Simulation summary

WS₃ (P4/ncc, tetragonal), isolated sheet, 2-layer stack by r2SCAN+D3(BJ) => cleavage energy 0.37 J/m2
AlIn3Se4 (P1), sheet, 1 layer by r2SCAN+D3(BJ) => cleavage energy 0.33 J/m2
3R-MoS₂, isolated sheet, 2-layer stack by r2SCAN+D3(BJ)-ATM => cleavage energy 0.32 J/m2
MoSeTe (P2₁/m, monoclinic), isolated sheet, 2-layer stack by PBE+D3(BJ) => cleavage energy 0.50 J/m2
TiSSe (P3m1), sheet, 2 layers by PBE+D3(BJ) => cleavage energy 0.57 J/m2
ordered GaSe₀.₅S₀.₅ (P6₃mc, hexagonal), isolated sheet, 2-layer stack by r2SCAN+D3(BJ) => cleavage energy 0.27 J/m2
LuLaTe6 (Amm2), sheet, 1 layer by PBE+D3(BJ) (remark: doubtful) => cleavage energy 0.45 J/m2
In₂Ga₂SSe₃ (Cm, monoclinic), isolated sheet, 1L by PET-OMat-S+D3(BJ) (machine-learned potential) => cleavage energy 0.30 J/m2
HfPtS₄ (P2/m, monoclinic), isolated sheet, 2-layer stack by r2SCAN+D3(BJ) (remark: doubtful: the cells may differ in a second way, such as a distortion that only some of them made, so their differences needn't come from the stated change) => cleavage energy 0.32 J/m2
ordered W₀.₅Mo₀.₅Se₂ (Pmmn, orthorhombic), isolated sheet, 3-layer stack by r2SCAN+D3(BJ)-ATM => cleavage energy 0.33 J/m2
rhombohedral WS₂, isolated sheet, 2-layer stack by PET-MAD-S 1.6+D3(BJ) (machine-learned potential) => cleavage energy 0.53 J/m2
InTe (R3m), sheet, 2 layers by PBE+D3(BJ) => cleavage energy 0.31 J/m2
ordered Hf₀.₂₅Zr₀.₇₅S₂ (P3̄m1, trigonal), isolated sheet, 2-layer stack by PBE+D3(BJ) => cleavage energy 0.45 J/m2
CdCl₂ (R3̄m, rhombohedral), isolated sheet, 3-layer stack by revPBE+D3(BJ) => cleavage energy 0.29 J/m2
ordered MoTe₁.₅S₀.₅ (Cm, monoclinic), isolated sheet, 1L by rVV10 => cleavage energy 0.44 J/m2
Si₂CO₂ (I4̄m2, tetragonal), isolated sheet, 2-layer stack by MACE-MPA-0+D3(BJ) (machine-learned potential) => cleavage energy 0.37 J/m2
WMoS₂Se₂ (Cm, monoclinic), isolated sheet, 2-layer stack by PBE+D3(BJ) => cleavage energy 0.56 J/m2
BiSbS₃ (C2/m, monoclinic), isolated sheet, 1L by PBE+D3(BJ) => cleavage energy 0.35 J/m2
ZrTiP₂Cl₂ (Pm, monoclinic), isolated sheet, 2-layer stack by r2SCAN+D3(BJ) => cleavage energy 0.36 J/m2
TaWS₄ (Cm, monoclinic), isolated sheet, 2-layer stack by r2SCAN+D3(BJ)-ATM => cleavage energy 0.36 J/m2
ordered Zr₀.₅Ti₀.₅Te₂ (P2/m, monoclinic), isolated sheet, 3-layer stack by PBE+D3(BJ) => cleavage energy 0.64 J/m2
GeBi₂Te₄ (R3̄m, rhombohedral), isolated sheet, 2-layer stack by LDA => cleavage energy 0.29 J/m2
FeSe (P4/nmm, tetragonal), isolated sheet, 2-layer stack by LDA (remark: doubtful) => cleavage energy 0.39 J/m2
HfSeS (P3m1, trigonal), isolated sheet, 2-layer stack by PBE+D3(BJ) => cleavage energy 0.42 J/m2
ordered GaTe₀.₅Se₀.₅ (P6₃mc, hexagonal), isolated sheet, 2-layer stack by r2SCAN+D3(BJ) => cleavage energy 0.27 J/m2
In2TeSe (P63mc), sheet, 2 layers by r2SCAN+D3(BJ) => cleavage energy 0.25 J/m2
ZrSnSe₂S₂ (P2/m, monoclinic), isolated sheet, 1L by PBE+D3(BJ) => cleavage energy 0.36 J/m2
2H-GaS, isolated sheet, 2-layer stack by MACE-MPA-0+D3(BJ) (machine-learned potential) => cleavage energy 0.32 J/m2
SnCuO₂ (P4mm, tetragonal), isolated sheet, 4-layer stack by PBE+D3(BJ) => cleavage energy 0.40 J/m2
AgBiPCl (R3m, rhombohedral), isolated sheet, 2-layer stack by PBEsol+D3 => cleavage energy 1.39 J/m2
2H-SnS2 (P-3m1), sheet, 4 layers by PBE+D3(BJ) => cleavage energy 0.34 J/m2
1T-VTe2 (P-3m1), sheet, 2 layers by r2SCAN+D3(BJ) => cleavage energy 0.45 J/m2